DFT results

Formula  Symmetry  Case  Functional  Remark  Result
TmH$_{3}$  P6$_{3}$/mmc  -  MS1  -  net moment 0.47 μB per atom
(101) Ni$_{2}$AuSn surface  I4/mmm  4.4 Å film  r²SCAN  doubtful  density of states within about 0.2 eV of the Fermi level 0.676 states/eV per atom
ZrTiN  C2/m  -  GGA-PBEsol  -  lowest optical phonon at the zone centre (negative if imaginary) 164.1 cm⁻¹
AgSnMnTe3  -  (001) film, about 9 Å thick (on the ordered crystal's own axes), with Se for the outermost Te  GGA-PBEsol  -  largest spin moment on one atom 3.868 μB
Cr3Si-type Nb$_{3}$Rh  -  Sb incorporated on the Nb sublattice ($\mathrm{Sb_{Nb}}$), 1 in 24  BEEF-vdW  -  density of states within about 0.4 eV of the Fermi level 0.917 states/eV per atom
Ta3NbW2Ru2  Pmm2  neutral Ta vacancy (site 2 of 3), 32-atom cell  r2SCAN+SOC  -  density of states within about 0.4 eV of the Fermi level 0.535 states/eV per atom
(11-20) K$_{3}$Cl$_{2}$I surface  P-3m1  9.2 Å film  GGA-PBEsol  -  surface energy 0.22 J/m²
Hf$_{4}$GaSnN$_{2}$  P-6m2  Ta incorporated on the Hf sublattice ($\mathrm{Ta_{Hf}}$) (site 2 of 2), 1 in 16  HSE06  -  substitution energy 1.07 eV
SrLa$_{2}$Ag$_{2}$Al$_{7}$  C2/m  neutral Ag monovacancy ($\mathrm{V_{Ag}}$), 36-atom cell, from the pure elements  GGA-PBEsol  -  defect formation energy 1.14 eV
GaAl$_{4}$As$_{5}$  I-4m2  -  PET-OMAD-S (machine-learned potential)  -  energy of formation -0.41 eV per atom
BaMo$_{3}$Te$_{3}$  P6$_{3}$/m  -  r2SCAN-L  -  theoretical band gap 0.00 eV
TaCu$_{3}$Zn$_{2}$  P4/mmm  neutral Ta monovacancy ($\mathrm{V_{Ta}}$), 24-atom cell, from the pure elements  MACE-MPA-0 (machine-learned potential)  -  defect formation energy 2.18 eV